Calculated properties

Formula	Symmetry	Theory	Remark	Lowest plasmon energy (best-conducting or mean polarization) [eV]
Mg6PdAl2	P-62m, No. 189	r2SCAN, for the best-conducting or the mean polarisation	-	12.06
Na2HgBi	Fm-3m, No. 225	r2SCAN+rVV10, for the best-conducting or the mean polarisation	above a zero of ε1 at 4.38 eV that is too damped to count	5.39
CaCo2Si2	I4/mmm, No. 139	r2SCAN, for the best-conducting or the mean polarisation	-	16.68
MgSb	P63/mmc, No. 194	r2SCAN, for the best-conducting or the mean polarisation	above a zero of ε1 at 2.90 eV that is too damped to count	14.44
InBi	P4/nmm	r2SCAN, for the best-conducting or the mean polarisation	above a zero of ε1 at 0.67 eV that is too damped to count	11.53
OsO2Cl	P4/mmm, No. 123	r2SCAN, for the best-conducting or the mean polarisation	-	5.83
Hg4O	Pmma, No. 51	r2SCAN+rVV10, for the best-conducting or the mean polarisation	-	0.60
Ag2VO4	I-42m	r2SCAN+rVV10, for the best-conducting or the mean polarisation	-	1.10